Computed values

Q: What does r2SCAN+rVV10 give for an α-In2Se3-type monolayer of Ga2SSe2 (Se-Ga-S-Ga-Se from the bottom) (uniform polarization reversal at fixed lattice, starting with the fourfold metal below and sixfold above, s is the path length over all atoms) (remark: not checked against measurements)?
A: The electrostatic potential step at s = 0.32 Å (vacuum above minus below) is -1.33 V, the electrostatic potential step at s = 0.63 Å (vacuum above minus below) is -1.19 V, the electrostatic potential step at s = 0.95 Å (vacuum above minus below) is -0.97 V, the electrostatic potential step at s = 1.27 Å (vacuum above minus below) is -0.72 V, the electrostatic potential step at s = 1.62 Å (vacuum above minus below) is -0.46 V and the electrostatic potential step at s = 1.98 Å (vacuum above minus below) is -0.22 V.